Calculated properties

LaPdAu₂ (#63); r²SCAN; ħω_p (intraband, unscreened) 3.83 eV; minimum unscreened ħω_p over polarizations 2.93 eV; ħω of the lowest plasmon 9.97 eV; fraction of incident sunlight absorbed by an opaque specimen 45 %; T_vis of a 10 nm film 30 %; hyperbolic spectral bandwidth Δ(ħω) 0.00 eV
Nb₂O₃ (#15); r²SCAN; ħω_p (intraband, unscreened) 1.94 eV; minimum unscreened ħω_p over polarizations 1.35 eV; ħω of the lowest plasmon 14.16 eV; fraction of incident sunlight absorbed by an opaque specimen 66 %; T_vis of a 10 nm film 40 %; hyperbolic spectral bandwidth Δ(ħω) 0.00 eV